Simulation summary

1. oxygen vacancy point defect in non-crystalline Ga2O3, mean over sites, Fermi level at the conduction band minimum, against ½O2: HSE06 (remark: a learned potential made the glass; not checked against measurements) formation energy (charge +2) 5.08 eV, formation energy (charge 0) 3.92 eV
2. amorphous Si3N4, surface groups: 4.3 NH2/nm² + 4.3 NH/nm², (cyclopentadienyl)tris(dimethylamido)hafnium adsorbed on a full inhibitor layer of 1,2,4-triazole (bound by triazole + NH2* → C2H2N3* + NH3; 3.4 per nm²), 1.16 nm² cell: HSE06-D3(BJ)//r²SCAN+rVV10 (remark: not checked against measurements; one patch of a glass that a learned potential made; the slab has a lower form) molecular adsorption energy (negative if bound) -0.82 eV